Simulation summary

Compound  Symmetry  Functional  Result
MgZn₄O₅  Immm  PBEsol  isotropic shear modulus μ (Hill approximation) 76.72 GPa; E_Hill 201.6 GPa; νH 0.314; longitudinal acoustic velocity (polycrystalline average) 6.699 km s⁻¹; transverse elastic wave velocity in the polycrystal 3.488 km s⁻¹
Cu₄As  I4/m  PET-MAD-S 1.6 (machine-learned potential)  isotropic shear modulus μ (Hill approximation) 31.24 GPa; E_Hill 86.13 GPa; single-crystal elastic constant C11 160.7 GPa; single-crystal elastic constant C12 98.54 GPa; single-crystal elastic constant C13 97.03 GPa; single-crystal elastic constant C33 157.3 GPa
Ta₃Mo₅  Im3̄m  PET-OMat-S (machine-learned potential)  isotropic shear modulus μ (Hill approximation) 77.15 GPa; E_Hill 208.2 GPa; single-crystal elastic constant C11 372.1 GPa; single-crystal elastic constant C12 158.6 GPa; single-crystal elastic constant C44 61.93 GPa; νH 0.349
In3Al3N5As  Cm  PET-OMat-S (machine-learned potential)  isotropic shear modulus μ (Hill approximation) 50.89 GPa; E_Hill 132.2 GPa; max. Γ phonon freq. (computed cell) 640.1 cm⁻¹; νH 0.299; empirical-model Hv 7.685 GPa; longitudinal acoustic velocity (polycrystalline average) 5.783 km s⁻¹
Cs₅Na₃Te₈  Cm  PET-OMat-S+D3(BJ) (machine-learned potential)  isotropic shear modulus μ (Hill approximation) 5.13 GPa; E_Hill 13.76 GPa; max. Γ phonon freq. (computed cell) 178.1 cm⁻¹; νH 0.340; longitudinal acoustic velocity (polycrystalline average) 2.164 km s⁻¹; transverse elastic wave velocity in the polycrystal 1.065 km s⁻¹
Ag₂HgGeS₂Se₂  Fmm2  PET-MAD-S 1.6 (machine-learned potential)  isotropic shear modulus μ (Hill approximation) 14.44 GPa; E_Hill 39.55 GPa; νH 0.370; longitudinal acoustic velocity (polycrystalline average) 3.431 km s⁻¹; transverse elastic wave velocity in the polycrystal 1.560 km s⁻¹; Debye temperature derived from elastic moduli 179.3 K
RbNaCuSb  P2₁/m  PBEsol  isotropic shear modulus μ (Hill approximation) 9.46 GPa; E_Hill 25.07 GPa; max. Γ phonon freq. (computed cell) 251.9 cm⁻¹; νH 0.325; longitudinal acoustic velocity (polycrystalline average) 2.927 km s⁻¹; transverse elastic wave velocity in the polycrystal 1.489 km s⁻¹
Ba₃Mg₅ZnSb₆  P31m  PET-OMat-S (machine-learned potential)  isotropic shear modulus μ (Hill approximation) 22.11 GPa; E_Hill 55.22 GPa; max. Γ phonon freq. (computed cell) 236.5 cm⁻¹; enthalpy of mixing ΔH_mix from the P3̄m1 end members BaZn₂Sb₂ and BaMg₂Sb₂ 3.306 meV atom⁻¹; νH 0.249; longitudinal acoustic velocity (polycrystalline average) 3.829 km s⁻¹
NaAg₃Te₄O₁₄  C2/m  SevenNet-0 (machine-learned potential)  isotropic shear modulus μ (Hill approximation) 48.74 GPa; E_Hill 125.9 GPa; max. Γ phonon freq. (computed cell) 684.0 cm⁻¹; enthalpy of mixing ΔH_mix from the Imma end members Ag₂Te₂O₇ and Na₂Te₂O₇ -4.237 meV atom⁻¹; νH 0.292; longitudinal acoustic velocity (polycrystalline average) 5.203 km s⁻¹
Ti₃TaMo₈  Immm  EAM (force field)  isotropic shear modulus μ (Hill approximation) 97.60 GPa; E_Hill 253.7 GPa; νH 0.300; longitudinal acoustic velocity (polycrystalline average) 6.035 km s⁻¹; transverse elastic wave velocity in the polycrystal 3.227 km s⁻¹; Debye temperature derived from elastic moduli 424.8 K
IrPt₂AgO₆  R3  r2SCAN  isotropic shear modulus μ (Hill approximation) 36.17 GPa; E_Hill 101.5 GPa; single-crystal elastic constant C11 287.5 GPa; single-crystal elastic constant C12 192.9 GPa; single-crystal elastic constant C13 145.1 GPa; single-crystal elastic constant C33 161.5 GPa
Hf₄P₅  I4/m  PET-MAD-S 1.6 (machine-learned potential)  isotropic shear modulus μ (Hill approximation) 80.48 GPa; E_Hill 192.9 GPa; single-crystal elastic constant C11 251.7 GPa; single-crystal elastic constant C12 38.60 GPa; single-crystal elastic constant C13 17.94 GPa; single-crystal elastic constant C33 308.1 GPa
CoPt₂Cu  R3̄m  EAM (force field)  isotropic shear modulus μ (Hill approximation) 57.90 GPa; E_Hill 159.1 GPa; single-crystal elastic constant C11 315.5 GPa; single-crystal elastic constant C12 177.9 GPa; single-crystal elastic constant C13 149.4 GPa; single-crystal elastic constant C33 312.3 GPa
V₇Co  I4/mmm  MEAM (force field)  isotropic shear modulus μ (Hill approximation) 54.03 GPa; E_Hill 145.6 GPa; single-crystal elastic constant C11 226.2 GPa; single-crystal elastic constant C12 128.0 GPa; single-crystal elastic constant C13 122.2 GPa; single-crystal elastic constant C33 233.4 GPa
Mg₆STe₅  C2/m  PBEsol  isotropic shear modulus μ (Hill approximation) 34.88 GPa; E_Hill 85.77 GPa; max. Γ phonon freq. (computed cell) 295.5 cm⁻¹; νH 0.230; longitudinal acoustic velocity (polycrystalline average) 4.625 km s⁻¹; transverse elastic wave velocity in the polycrystal 2.741 km s⁻¹
Y₂VAsO₈  I4̄m2  SevenNet-0+D3(BJ) (machine-learned potential)  isotropic shear modulus μ (Hill approximation) 47.21 GPa; E_Hill 126.5 GPa; single-crystal elastic constant C11 227.9 GPa; single-crystal elastic constant C12 56.49 GPa; single-crystal elastic constant C13 87.88 GPa; single-crystal elastic constant C33 280.0 GPa